When an In atom (neighbours O at 2.08, 2.11, 2.21, 2.25, 2.42 and 2.46 Å; nearest metal Ga at 3.18 Å; 5.35 Å from the defect) at an O vacancy (charge +1; the missing O was bonded to 2 In, 1 Ga and 1 Zn; nearest metals Zn at 1.8 Å, In at 2.0 Å, Ga at 2.1 Å, In at 3.1 Å and Ga at 3.6 Å) in amorphous InGaZnO4 (cooled at 3 K/ps) is calculated with LAK on r2SCAN geometries (remark: a learned potential made the glass; it may ionize in a larger cell; this form is never the stable one in HSE06), the integrated s spin density within the atom's PAW sphere is 0.003 electrons, the atomic p spin population (PAW sphere) is 0.001 electrons and the d spin density integrated over the atom's PAW sphere is 0.000 electrons.